PBE0-D3(BJ)/SMD//B3LYP-D4 gives F⁻-assisted hydrolysis of the Si–Ge bond in SiH<sub>2</sub>(GeH<sub>3</sub>)-GeH<sub>3</sub> (SiGe cluster model) in aqueous solution (3 further explicit waters, etchant at 1 mol/L, direct path with no adduct) (remark: this method missed its lab check) a Gibbs energy of the reactant complex relative to the separated reactants (25 °C) of 29.2 kJ/mol, a Gibbs energy of the intermediate relative to the separated reactants (with the bond broken and a new group on the center, 25 °C) of 73.8 kJ/mol, a Gibbs energy of the second transition state relative to the separated reactants (H transfer, 25 °C) of 84.1 kJ/mol and a Gibbs energy of the product complex relative to the separated reactants (25 °C) of -17.3 kJ/mol.